Simulation summary

We ran r²SCAN on HSE06 geometries on an As-vacancy complex (Vac_Ge–As_Ge) in germanium-I (at the measured lattice, charge -2, spin 1/2, about Cs symmetry, nucleus: Ge with 3 Ge at 2.48 to 2.53 Å, with the most spin, mean of 2 alike) (remark: probably depends on the cell's size; sensitive to the k-mesh; the isotropic part lacks core polarization) and found that its isotropic ⁷³Ge hyperfine coupling a is -158 MHz and its axial ⁷³Ge hyperfine coupling b (A∥ = a + 2b) is -6.20 MHz.
We ran HSE06 hybrid DFT on F on O's site next to F on O's site in alpha-quartz GeO2 (P3121) (charge +1, spin 1/2, about C1 symmetry, nucleus: Ge with 4 O at 1.73 to 1.74 Å, 3.39 Å from the atom with the most spin) (remark: this charge is never the stable one; the isotropic part lacks core polarization) and found that its isotropic ⁷³Ge hyperfine coupling a is -30.5 MHz and its axial ⁷³Ge hyperfine coupling b (A∥ = a + 2b) is -1.63 MHz.